crystal	symmetry	case	functional	remark	result
FrYPo2	P63/mmc, No. 194	I_Po, 25% I doping	MS0	doubtful: the moment doesn't fit the electron count, so bands are partly filled on this k-mesh	total spin moment per cell 0.611 μB; max. atomic spin moment m_s 0.351 μB
SbBO3	-	Ti_Sb in a sheet, site fraction 1/6	r2SCAN meta-GGA	doubtful	EA 2.62 eV
Ni2CuIn	I-4m2, No. 119	-	PET-OMat-S (machine-learned potential)	-	shear modulus (VRH average) 38.27 GPa; polycrystalline Young's modulus (Hill) 105.2 GPa; stiffness matrix element C11 170.4 GPa; stiffness matrix element C12 116.8 GPa; stiffness matrix element C13 130.5 GPa; stiffness matrix element C33 160.0 GPa
Ta2MoO6 (001) surface	P42/mnm, No. 136	t_film = 4.3 Å	HSE06 hybrid DFT	-	γ_surf 2.28 J/m2
AlAsSiS	P3m1, No. 156	ultrathin sheet, N = 2 layers	rVV10	-	effective mass of electrons 0.75 m_e
TaNb2WS8	P-6m2, No. 187	V_S^{0} (site 3 of 4), 48-atom cell, chemical potentials of the pure elements	optB88-vdW	doubtful: it includes the strain energy of another functional's geometry	defect formation enthalpy ΔH_f 2.69 eV
Pt3Zn2	P4/mmm	(110) surface, 4.0 Å film	DFT-LDA	doubtful: it includes the strain energy of another functional's geometry	γ_surf 2.42 J/m2
Pd6Au5Al	Immm, No. 71	-	HSE06 hybrid DFT	-	density of states N(E) averaged over approximately E_F ± 0.4 eV 0.229 states/eV per atom
Rh (elemental rhodium)	Fm-3m, No. 225	Sn_Rh, site fraction 1/27	r2SCAN meta-GGA	-	substitution energy E_sub -0.57 eV
Dion–Jacobson phase CsSr2Nb3O10	-	V_Sr^{0}, 32 atoms/cell	r2SCAN meta-GGA	doubtful	total spin moment per cell 2 μB
TlCdSb (010) surface	Pnma, No. 62	t_film = 9.9 Å	rMS-RPBEl	-	EA 3.54 eV
Ti3V5Cr16	P-43m	-	SCAN+rVV10	doubtful: it includes the strain energy of another functional's geometry	ΔH_mix relative to TiCr2 (Fd-3m) and VCr2 (Fd-3m) -11.16 meV per atom